Simulation summary

Task: estimate the HISS result for the V_O-2H complex in a-InGaZnO with In:Ga:Zn = 3:1:1 (remark: a learned potential made the glass; not checked against measurements).
Answer: transition energy E(+2/0), standard deviation over sites 0.29 eV and site-to-site variation (standard deviation) of the +2/0 level, after any energetically favourable hop at each charge 0.39 eV